{"formula": "GaV₂", "sg": "Cmcm, No. 63", "xc": "r2SCAN", "remark": "metallic, and in good metals electrons carry most of the heat", "Pugh ratio (K/G)": 1.80, "longitudinal sound velocity v_L [km s⁻¹]": 6.00, "transverse acoustic velocity [km s⁻¹]": 3.39, "Debye velocity [km s⁻¹]": 3.77, "θ_Debye [K]": 469, "lower limit of lattice thermal conductivity [W/m·K]": 1.2}
{"formula": "BaCaGeO₄", "sg": "P2₁/m, No. 11", "xc": "r2SCAN", "Pugh ratio (K/G)": 2.41, "longitudinal sound velocity v_L [km s⁻¹]": 4.62, "transverse acoustic velocity [km s⁻¹]": 2.39, "Debye velocity [km s⁻¹]": 2.67, "θ_Debye [K]": 315, "lower limit of lattice thermal conductivity [W/m·K]": 0.82}
{"formula": "B₁₂BaSn", "sg": "Fm3̄m, No. 225", "xc": "r2SCAN", "Pugh ratio (K/G)": 1.40, "longitudinal sound velocity v_L [km s⁻¹]": 8.41, "transverse acoustic velocity [km s⁻¹]": 5.09, "Debye velocity [km s⁻¹]": 5.62, "θ_Debye [K]": 757, "lower limit of lattice thermal conductivity [W/m·K]": 2.1}
{"formula": "F₁₉Li₃Zr₄", "sg": "P1̄, No. 2", "xc": "r2SCAN", "Pugh ratio (K/G)": 1.46, "longitudinal sound velocity v_L [km s⁻¹]": 4.47, "transverse acoustic velocity [km s⁻¹]": 2.67, "Debye velocity [km s⁻¹]": 2.96, "θ_Debye [K]": 372, "lower limit of lattice thermal conductivity [W/m·K]": 0.98}
{"formula": "Sc2AlMoO6", "sg": "R3", "xc": "r2SCAN+U", "Pugh ratio (K/G)": 2.27, "longitudinal sound velocity v_L [km s⁻¹]": 8.31, "transverse acoustic velocity [km s⁻¹]": 4.38, "Debye velocity [km s⁻¹]": 4.89, "θ_Debye [K]": 658, "lower limit of lattice thermal conductivity [W/m·K]": 1.9}
{"formula": "Ca₂MgZn₂", "sg": "Immm, No. 71", "xc": "r2SCAN", "remark": "metallic, and in good metals electrons carry most of the heat", "Pugh ratio (K/G)": 2.09, "longitudinal sound velocity v_L [km s⁻¹]": 4.41, "transverse acoustic velocity [km s⁻¹]": 2.38, "Debye velocity [km s⁻¹]": 2.66, "θ_Debye [K]": 271, "lower limit of lattice thermal conductivity [W/m·K]": 0.60}
{"formula": "AlEr₂", "sg": "Pnma, No. 62", "xc": "r2SCAN", "remark": "metallic, and in good metals electrons carry most of the heat", "Pugh ratio (K/G)": 1.76, "longitudinal sound velocity v_L [km s⁻¹]": 3.67, "transverse acoustic velocity [km s⁻¹]": 2.08, "Debye velocity [km s⁻¹]": 2.32, "θ_Debye [K]": 235, "lower limit of lattice thermal conductivity [W/m·K]": 0.51}
{"formula": "YMnFeB2", "sg": "I-4m2", "xc": "r2SCAN", "remark": "metallic, and in good metals electrons carry most of the heat", "Pugh ratio (K/G)": 1.35, "longitudinal sound velocity v_L [km s⁻¹]": 6.48, "transverse acoustic velocity [km s⁻¹]": 3.95, "Debye velocity [km s⁻¹]": 4.37, "θ_Debye [K]": 563, "lower limit of lattice thermal conductivity [W/m·K]": 1.5}
{"formula": "KZn13", "sg": "Fm-3c", "xc": "r2SCAN", "remark": "metallic, and in good metals electrons carry most of the heat", "Pugh ratio (K/G)": 1.25, "longitudinal sound velocity v_L [km s⁻¹]": 4.92, "transverse acoustic velocity [km s⁻¹]": 3.06, "Debye velocity [km s⁻¹]": 3.37, "θ_Debye [K]": 398, "lower limit of lattice thermal conductivity [W/m·K]": 0.97}
{"formula": "GaInSnY", "sg": "Pmmm, No. 47", "xc": "r2SCAN", "remark": "metallic, and in good metals electrons carry most of the heat", "Pugh ratio (K/G)": 2.19, "longitudinal sound velocity v_L [km s⁻¹]": 3.88, "transverse acoustic velocity [km s⁻¹]": 2.07, "Debye velocity [km s⁻¹]": 2.31, "θ_Debye [K]": 241, "lower limit of lattice thermal conductivity [W/m·K]": 0.55}
{"formula": "GeSnY₂", "sg": "P2₁/m, No. 11", "xc": "r2SCAN", "remark": "metallic, and in good metals electrons carry most of the heat", "Pugh ratio (K/G)": 1.59, "longitudinal sound velocity v_L [km s⁻¹]": 4.79, "transverse acoustic velocity [km s⁻¹]": 2.80, "Debye velocity [km s⁻¹]": 3.11, "θ_Debye [K]": 316, "lower limit of lattice thermal conductivity [W/m·K]": 0.67}
{"formula": "AlBa₂Sr", "sg": "P4/mmm, No. 123", "xc": "r2SCAN", "remark": "metallic, and in good metals electrons carry most of the heat", "Pugh ratio (K/G)": 1.48, "longitudinal sound velocity v_L [km s⁻¹]": 2.84, "transverse acoustic velocity [km s⁻¹]": 1.70, "Debye velocity [km s⁻¹]": 1.88, "θ_Debye [K]": 154, "lower limit of lattice thermal conductivity [W/m·K]": 0.26}